Computed values

Task: estimate the derived from HSE06, and from the Bethe-Salpeter equation (on r²SCAN's bands, from G0W0's gap), with any spin-orbit correction result for SiO(SO3) (Pna21) (gap: G0W0).
Answer: photon energy of the first bright exciton, with its try's spin-orbit shift 6.11 eV

Task: estimate the derived from HSE06, and from the Bethe-Salpeter equation (on r²SCAN's bands, from G0W0's gap), with any spin-orbit correction result for rhombohedral MoO<sub>3</sub> (molybdic oxide) (R3c, #161) (gap: G0W0).
Answer: photon energy of the first bright exciton, with its try's spin-orbit shift 3.53 eV

Q: What does derived from HSE06, and from the Bethe-Salpeter equation (on r²SCAN's bands, from G0W0's gap), with any spin-orbit correction give for Ca7Ge4Cl28 (P-1) (gap: G0W0)?
A: The photon energy of the first bright exciton, with its try's spin-orbit shift is 5.00 eV.

Q: What does derived from HSE06, and from the Bethe-Salpeter equation (on r²SCAN's bands, from G0W0's gap), with any spin-orbit correction give for LiSbO2 (C2/c)?
A: The photon energy of the first bright exciton, with its try's spin-orbit shift is 4.18 eV.

Q: What does derived from HSE06, and from the Bethe-Salpeter equation (on r²SCAN's bands, from G0W0's gap), with any spin-orbit correction give for monoclinic Dy<sub>2</sub>MgTiO<sub>6</sub> (P2<sub>1</sub>/c, #14) (gap: G0W0)?
A: The photon energy of the first bright exciton, with its try's spin-orbit shift is 4.81 eV.

Q: What does derived from HSE06, and from the Bethe-Salpeter equation (on r²SCAN's bands, from G0W0's gap), with any spin-orbit correction give for monoclinic Rb<sub>3</sub>SbF<sub>6</sub> (P2<sub>1</sub>/c, #14) (gap: G0W0)?
A: The photon energy of the first bright exciton, with its try's spin-orbit shift is 5.30 eV.

Task: estimate the derived from HSE06, and from the Bethe-Salpeter equation (on r²SCAN's bands, from G0W0's gap), with any spin-orbit correction result for pyrochlore-type scandium pyrosilicate (gap: G0W0).
Answer: photon energy of the first bright exciton, with its try's spin-orbit shift 6.03 eV

Task: estimate the derived from HSE06, and from the Bethe-Salpeter equation (on r²SCAN's bands, from G0W0's gap), with any spin-orbit correction result for rhombohedral HgBe<sub>3</sub>F<sub>6</sub> (R3m, #160) (gap: G0W0).
Answer: photon energy of the first bright exciton, with its try's spin-orbit shift 4.79 eV

Task: estimate the derived from HSE06, and from the Bethe-Salpeter equation (on r²SCAN's bands, from G0W0's gap), with any spin-orbit correction result for rhombohedral AsPO<sub>4</sub> (R3, #146) (gap: G0W0).
Answer: photon energy of the first bright exciton, with its try's spin-orbit shift 6.03 eV

Task: estimate the derived from HSE06, and from the Bethe-Salpeter equation (on r²SCAN's bands, from G0W0's gap), with any spin-orbit correction result for monoclinic Ti(TeO<sub>3</sub>)<sub>2</sub> (P2<sub>1</sub>/c, #14) (gap: G0W0).
Answer: photon energy of the first bright exciton, with its try's spin-orbit shift 4.19 eV

Q: What does derived from HSE06, and from the Bethe-Salpeter equation (on r²SCAN's bands, from G0W0's gap), with any spin-orbit correction give for CaGe2O5 (P-1)?
A: The photon energy of the first bright exciton, with its try's spin-orbit shift is 5.54 eV.

Q: What does derived from HSE06, and from the Bethe-Salpeter equation (on r²SCAN's bands, from G0W0's gap), with any spin-orbit correction give for cubic BaSrO<sub>2</sub> (Fd-3m, #227) (gap: G0W0)?
A: The photon energy of the first bright exciton, with its try's spin-orbit shift is 3.96 eV.

Task: estimate the derived from HSE06, and from the Bethe-Salpeter equation (on r²SCAN's bands, from G0W0's gap), with any spin-orbit correction result for SiO(SeO3) (Pna21).
Answer: photon energy of the first bright exciton, with its try's spin-orbit shift 4.92 eV

Q: What does derived from HSE06, and from the Bethe-Salpeter equation (on r²SCAN's bands, from G0W0's gap), with any spin-orbit correction give for rhombohedral Rb<sub>2</sub>Er(SeO<sub>3</sub>)F<sub>3</sub> (R3m, #160) (gap: G0W0)?
A: The photon energy of the first bright exciton, with its try's spin-orbit shift is 6.31 eV.

Task: estimate the the Bethe-Salpeter equation (on r²SCAN's bands, from G0W0's gap), with any spin-orbit correction result for monoclinic Na<sub>2</sub>MgZrS<sub>4</sub> (P2/m, #10) (gap: G0W0).
Answer: photon energy of the first bright exciton, with its try's spin-orbit shift 2.24 eV

Q: What does derived from HSE06, and from the Bethe-Salpeter equation (on r²SCAN's bands, from G0W0's gap), with any spin-orbit correction give for orthorhombic BaTe<sub>2</sub>O<sub>6</sub> (Cmcm, #63) (gap: G0W0)?
A: The photon energy of the first bright exciton, with its try's spin-orbit shift is 4.02 eV.

Task: estimate the derived from HSE06, and from the Bethe-Salpeter equation (on r²SCAN's bands, from G0W0's gap), with any spin-orbit correction result for tetragonal KIn<sub>4</sub>(PF<sub>6</sub>)<sub>4</sub>I (I4, #79) (gap: G0W0).
Answer: photon energy of the first bright exciton, with its try's spin-orbit shift 5.03 eV